First-principles data

silver antimonide (AgSb3) [R-3m, rhombohedral], neutral Ag-site vacancy, cell size N_atoms = 52 by r2SCAN+SOC -> density of states within about 0.4 eV of the Fermi energy 0.479 states/eV per atom